Simulation summary

## intermetallic Ag₆HgGa in P4/mmm, no. 123
HISS results
density of states within about 0.2 eV of the Fermi level: 0.276 states/eV per atom

## NbCuNi in Pma2
r²SCAN results
theoretical band gap: 0.0 eV